Calculated properties

At the r2SCAN ΔSCF on r2SCAN+rVV10 geometries level, a surface O atom (bonded to 2 Hf, and to Al of the adsorbate; level with the adsorbate-free surface's top heavy atom) beside intact adsorbed AlEt3 on bare monoclinic HfO2(001) (coverage 0.95 per nm²) (remark: its lab check passed, but had no case like this; the surface is metastable, as it has a lower form; at best metastable, as a reacted form is lower) shows a binding energy E_b of the oxygen 1s level with respect to the vacuum level of the surface without adsorbates (calibrated to one measured line) of 535.97 eV, an O 1s binding energy shift relative to the substrate peak of -0.08 eV, an initial-state part of BE(O 1s) − BE(substrate O 1s) of -0.34 eV and a screening component of the substrate-referenced oxygen 1s binding-energy shift of 0.26 eV.
According to PBEsol ΔSCF on r2SCAN+rVV10 geometries, an O atom (bonded to 2 Si of the surface; one of 2 alike) of reacted O2 (split into 2 × O (on Si)) on Si0.5Ge0.5(100)-(2×1):Cl with one Cl per dimer atom (adsorbed at a surface density of 0.82 × 10¹⁴ per cm²) (remark: one random arrangement of the alloy; other products may be lower) has a binding energy E_b of the oxygen 1s level with respect to the vacuum level of the surface without adsorbates (calibrated to one measured line) of 537.12 eV.
According to PBEsol ΔSCF on r2SCAN+rVV10 geometries, an O atom (in OH; bonded to H, and to 3 W of the surface) of the adsorbed product of the step H2O → OH* + H* (H2O dissociates at a bond to H) on adsorbate-free W(110) (adsorbed at a surface density of 0.88 × 10¹⁴ per cm²) (remark: its lab check passed, but had no case like this; the product may have lower forms) has an O 1s core-level binding energy relative to E_F (calibrated against one experimental peak) of 532.79 eV.
At the r2SCAN ΔSCF on r2SCAN+rVV10 geometries level, a surface O atom (bonded to Si; accepting 3 H bonds from N; level with the adsorbate-free surface's top heavy atom) beside reacted Ta(NMe2)5 (turned into C10H31N5Ta (with H from the slab, with no bond to the surface)) on (0001) surface of β-Si3N4 with OH and NH coverages of 6.0 and 6.0 nm⁻² (adsorbed at a surface density of 0.67 × 10¹⁴ per cm²) (remark: its lab check passed, but had no case like this; the surface is metastable, as it has a lower form; other products may be lower) shows a binding energy E_b of the oxygen 1s level with respect to the vacuum level of the surface without adsorbates (calibrated to one measured line) of 534.99 eV.
At the HSE06 ΔSCF on r2SCAN+rVV10 geometries level, a surface O atom (bonded to H and 3 Zn; donating an H bond to O; 1.7 Å below the adsorbate-free surface's top heavy atom) beside the adsorbed product of the step O-H* + TiCl4 → O-TiCl3* + HCl on hydroxylated wurtzite ZnO(10-10), with 3.0 terminal OH, 3.0 bridging OH and 3.0 H2O per nm² (coverage 0.75 per nm²) (remark: its lab check passed, but had no case like this; the product may have lower forms) shows a binding energy E_b of the oxygen 1s level with respect to the vacuum level of the surface without adsorbates (calibrated to one measured line) of 536.90 eV and an O 1s binding energy shift relative to the substrate peak of 1.95 eV.
At the PBEsol ΔSCF on r2SCAN+rVV10 geometries level, a surface O atom (bonded to H and Zr, and to In of the adsorbate; 0.4 Å above the adsorbate-free surface's top heavy atom) beside intact adsorbed InMe3 on hydroxylated monoclinic ZrO2(-111), with 4.5 bridging OH per nm² (coverage 0.75 per nm²) (remark: its lab check passed, but had no case like this; a bond of the surface opens) shows a binding energy E_b of the oxygen 1s level with respect to the vacuum level of the surface without adsorbates (calibrated to one measured line) of 536.11 eV and an O 1s binding energy shift relative to the substrate peak of 1.28 eV.
At the r2SCAN ΔSCF level, an O atom (bonded to 1 Ti at 2.04 Å and 2 Hf at 2.04 to 2.08 Å; 2.4 Å from the defect's centre; 2.2 Å into the amorphous HfO2 from the electrode's outer plane) at interstitial H (0.9 Å outside the electrode's outer plane) in a stack of non-crystalline HfO2 confined between the (001) faces of two Ti3AlC electrodes (remark: atoms' shifts narrowly missed their lab check; one small model of the interface; the stack's own moments are left out; the oxide's binding energies are probably too high) shows a Fermi-level-referenced O 1s binding energy (calibrated with one measured line) of 531.08 eV.
According to HSE06 ΔSCF on r2SCAN+rVV10 geometries, a surface O atom (bonded to 5 La; 3.3 Å below the adsorbate-free surface's top heavy atom) beside the adsorbed product of the step O-AlCl2* + H2O → O-AlCl(OH)* + HCl (earlier: AlCl3 monomer binds at O-H and loses Cl as HCl) on hydroxylated hexagonal La2O3(0001) surface at a coverage of 10.0 OH nm⁻² (adsorbed at a surface density of 0.83 × 10¹⁴ per cm²) (remark: its lab check passed, but had no case like this; one of several forms of this termination; the surface is metastable, as it has a lower form; the product may have lower forms; a little less sure, as it converged slowly) has a binding energy E_b of the oxygen 1s level with respect to the vacuum level of the surface without adsorbates (calibrated to one measured line) of 531.52 eV.
According to r2SCAN ΔSCF on r2SCAN+rVV10 geometries, an O atom (bonded to H and C, and to Cu of the surface; donating an H bond to O) of intact adsorbed MeOH on bare Cu2O(111) (coverage 0.81 per nm²) (remark: its lab check passed, but had no case like this; another termination may be more stable; the surface is metastable, as it has a lower form; includes a rearrangement of the slab) has a binding energy E_b of the oxygen 1s level with respect to the vacuum level of the surface without adsorbates (calibrated to one measured line) of 538.94 eV, an O 1s binding energy shift relative to the substrate peak of 3.21 eV, an initial-state part of BE(O 1s) − BE(substrate O 1s) of 1.21 eV and a screening component of the substrate-referenced oxygen 1s binding-energy shift of 2.00 eV.
According to HSE06 ΔSCF on r2SCAN+rVV10 geometries, a surface O atom (bonded to 2 Ga, and to Si of the adsorbate; level with the adsorbate-free surface's top heavy atom) beside reacted Si2H6 (split into H5Si2 (on O) and H (on Ga)) on clean β-Ga2O3(010) surface (adsorbed at a surface density of 0.73 × 10¹⁴ per cm²) (remark: its lab check passed, but had no case like this; the surface is metastable, as it has a lower form; other products may be lower) has a binding energy E_b of the oxygen 1s level with respect to the vacuum level of the surface without adsorbates (calibrated to one measured line) of 537.38 eV and an O 1s binding energy shift relative to the substrate peak of 1.09 eV.
According to PBEsol ΔSCF on r2SCAN+rVV10 geometries, an O atom (in Cl2HOTi; bonded to H and Ti, and to Ga of the surface) of the adsorbed product of the step O-TiCl3* + H2O → O-TiCl2(OH)* + HCl (earlier: TiCl4 binds at O-H and loses Cl as HCl) on amorphous InGaZnO4 surface with OH at an areal density of 6.9 nm⁻² (adsorbed at a surface density of 0.86 × 10¹⁴ per cm²) (remark: its lab check passed, but had no case like this; one small patch, and a learned potential made the glass; the surface is metastable, as it has a lower form; the product may have lower forms) has a binding energy E_b of the oxygen 1s level with respect to the vacuum level of the surface without adsorbates (calibrated to one measured line) of 537.23 eV and an O 1s binding energy shift relative to the substrate peak of 2.58 eV.
According to r2SCAN ΔSCF on r2SCAN+rVV10 geometries, an O atom (in C4H13N2O3Si; bonded to O and C) of the adsorbed product of the step O-SiH(NMe2)2* + O3 → O-SiH(NMe2)(NMeCH2-OOOH)* (earlier: SiH(NMe2)3 binds at O-H and loses NMe2 as HNMe2) on α-cristobalite SiO2(101) with 4.9 single silanols per nm² (coverage 0.61 per nm²) (remark: its lab check passed, but had no case like this; the product may have lower forms; less sure, as electrons probably drifted into a level that the hole pulls down) has a binding energy E_b of the oxygen 1s level with respect to the vacuum level of the surface without adsorbates (calibrated to one measured line) of 538.90 eV, an O 1s binding energy shift relative to the substrate peak of 0.93 eV and a screening component of the substrate-referenced oxygen 1s binding-energy shift of -0.58 eV.
At the HSE06 ΔSCF on r2SCAN+rVV10 geometries level, an O atom (in C5HF6O2; bonded to C, and to Mg of the surface; accepting an H bond from O; one of 2 alike) of reacted hexafluoroacetylacetone (enol) (split into C5HF6O2 (on Mg) and H (on O)) on bare MgO(100) (coverage 0.71 per nm²) (remark: its lab check passed, but had no case like this; other products may be lower; less sure, as electrons probably drifted into a level that the hole pulls down) shows a binding energy E_b of the oxygen 1s level with respect to the vacuum level of the surface without adsorbates (calibrated to one measured line) of 536.37 eV and an O 1s binding energy shift relative to the substrate peak of 2.68 eV.
At the RPBE ΔSCF on r2SCAN+rVV10 geometries level, an O atom (in C5H7CuO2; bonded to C and Cu; one of 2 alike) of the adsorbed product of the step Cu(acac)2 → Cu(acac)* + acac* on adsorbate-free Ir(111) (adsorbed at a surface density of 0.98 × 10¹⁴ per cm²) (remark: its lab check passed, but had no case like this; the product may have lower forms) shows an O 1s core-level binding energy relative to E_F (calibrated against one experimental peak) of 530.96 eV.
At the RPBE ΔSCF on r2SCAN+rVV10 geometries level, a surface O atom (bonded to Ru, and to Si of the adsorbate; 0.9 Å above the adsorbate-free surface's top heavy atom) beside intact adsorbed SiH2 on O-precovered Ru(0001) (0.25 ML, hcp sites, 2×2) (adsorbed at a surface density of 0.99 × 10¹⁴ per cm²) (remark: its lab check passed, but had no case like this; a bond of the surface opens) shows an O 1s core-level binding energy relative to E_F (calibrated against one experimental peak) of 529.07 eV.
At the PBEsol ΔSCF on r2SCAN+rVV10 geometries level, a surface O atom (bonded to 2 Sn, and to Ga of the adsorbate; 0.7 Å below the adsorbate-free surface's top heavy atom) beside the adsorbed product of the step O-H* + GaEt3 → O-GaEt2* + C2H6 on hydroxylated rutile SnO2(110), with 4.7 terminal OH and 4.7 bridging OH per nm² (coverage 0.78 per nm²) (remark: its lab check passed, but had no case like this; the product may have lower forms) shows a binding energy E_b of the oxygen 1s level with respect to the vacuum level of the surface without adsorbates (calibrated to one measured line) of 535.99 eV and an O 1s binding energy shift relative to the substrate peak of 0.05 eV.
At the r2SCAN ΔSCF on r2SCAN+rVV10 geometries level, an O atom (bonded to C and Al, and to Ti of the surface) of intact adsorbed AlMe2(OiPr) on clean (101)-oriented anatase-type TiO2 surface (adsorbed at a surface density of 0.86 × 10¹⁴ per cm²) (remark: its lab check passed, but had no case like this) shows a binding energy E_b of the oxygen 1s level with respect to the vacuum level of the surface without adsorbates (calibrated to one measured line) of 536.79 eV, an O 1s binding energy shift relative to the substrate peak of 1.20 eV, an initial-state part of BE(O 1s) − BE(substrate O 1s) of 0.14 eV and a screening component of the substrate-referenced oxygen 1s binding-energy shift of 1.06 eV.
According to PBEsol ΔSCF on r2SCAN+rVV10 geometries, an O atom (in a molecule with no bond to the surface; bonded to C; accepting 2 H bonds from O) of intact adsorbed benzaldehyde on hydroxylated α-Al2O3(0001) (15.3 bridging OH/nm²) (adsorbed at a surface density of 0.73 × 10¹⁴ per cm²) (remark: its lab check passed, but had no case like this; less sure, as electrons probably drifted into a level that the hole pulls down) has a binding energy E_b of the oxygen 1s level with respect to the vacuum level of the surface without adsorbates (calibrated to one measured line) of 536.33 eV and an O 1s binding energy shift relative to the substrate peak of 1.99 eV.